Simulation summary

GFN1-xTB (tight binding) gives GeSi2N4 (space group Pm, no. 6) (-1.5% biaxial strain in the (010) plane) (remark: doubtful) an electron effective mass of 0.85 m_0.

DFT-LDA predicts that TiN has an elastic tensor component C44 of 179.9 GPa, a polycrystalline Poisson's ratio ν (Hill average) of 0.226, a speed of sound (longitudinal, polycrystalline) of 10.37 km s⁻¹, a shear sound speed (polycrystalline) of 6.171 km s⁻¹ and an elastic Debye temperature θD of 975.3 K. When it is measured, the C44 is 163 GPa (cubic), the Poisson's ratio is 0.22 (ceramic), the longitudinal speed of sound is 9.4 km/s (Brillouin scattering), the transverse speed of sound is 5.72 km/s (Brillouin scattering) and the Debye temperature is 636 K (B1, calorimetric, computed per mole of metal atoms, not per mole of all atoms, low-temperature specific heat).